Calculated properties

Compound, Space group, System, Method, Remark, Total spin magnetic moment of the cell [μ_B], Maximum local spin moment [μ_B]
Sr4SnO6, R-3c, "In substituting for Sn, 1 in 4", r²SCAN, -, 1, 0.118
O1-nickel dioxide, #164, "In_Ni defect, 1-in-9 replacement", r²SCAN+D3(BJ), -, 1, 0.162
Pb8S5Se3, #8, "Sb_Se defect (site 3 of 3), x_Sb = 16.7%", HSE06, doubtful, 0.000, 0.000
Al6P2As3Sb, #156, "Sn_As defect (site 3 of 3), 1-in-9 replacement", SOGGA, doubtful, 0.218, 0.033
FeCrTl2F6, #139, "Zn_Tl defect, 1-in-6 replacement", r²SCAN, -, 23, 3.701
open-framework silicon (Si24), #63, "Nb_Si defect (site 2 of 3), 1-in-36 replacement", MS-B86bl, -, 0.999, 0.635
RbAgO2, C2/c, "N substituting for O, 1 in 16", r²SCAN, -, 1, 0.801
α-gallium oxide, -, "Cu_Ga defect, 1-in-16 replacement", PBEsol+U, -, 1.999, 0.920
Mo3Ni2O8, #186, "neutral Vac_Mo defect, supercell of 26 atoms", r²SCAN, -, 8, 1.659
In2Ga5AlP8, P3m1, "neutral In vacancy (site 1 of 2), 48-atom cell", PBEsol, doubtful, 0.441, 0.075
LaNiO3, Imma, "Mg substituting for Ni, 1 in 8", HISS, -, 6, 1.606
In6GaNAs6, Cm, "neutral In vacancy (site 5 of 6), 42-atom cell", PBEsol, doubtful, 0.483, 0.061